Computed values

NbSbP2O10 (No. 99) was studied in SevenNet-0 (machine-learned potential) (remark: doubtful: the cell and its end members may not have kept one structure), where its energy of mixing from NbPO5 and SbPO5 in the P4/nmm structure equals 3.328 meV/atom.